Simulation summary

Crystal	Symmetry	System	Functional	Result
Rh2SnSb	Pmc21	119Sn Mössbauer spectrum	DFT (r2SCAN)	isomer shift against CaSnO3 or SnO2 (Sn) 1.74 mm/s; quadrupole splitting (Sn) -0.90 mm/s; field gradient Vzz (Sn) 9.97 ×10²¹ V/m²; field gradient's asymmetry (Sn) 0.76
V4SnC2As	P-6m2	recoil-free γ-ray resonance absorption by tin-119	DFT (r2SCAN)	isomer shift against CaSnO3 or SnO2 (Sn) 1.99 mm/s; quadrupole splitting (Sn) 2.28 mm/s; field gradient Vzz (Sn) -27.5 ×10²¹ V/m²; field gradient's asymmetry (Sn) 0.00
Mn2Pt5Sn	Pbam	recoil-free γ-ray resonance absorption by tin-119	DFT (r2SCAN)	isomer shift against CaSnO3 or SnO2 (Sn) 1.24 mm/s; quadrupole splitting (Sn) -0.55 mm/s; field gradient Vzz (Sn) 6.45 ×10²¹ V/m²
Bi2MgSnO6	P2_1/c	recoil-free γ-ray resonance absorption by tin-119	DFT (r2SCAN)	isomer shift against CaSnO3 or SnO2 (Sn) 0.15 mm/s; quadrupole splitting (Sn) -0.14 mm/s; field gradient Vzz (Sn) 1.56 ×10²¹ V/m²; field gradient's asymmetry (Sn) 0.86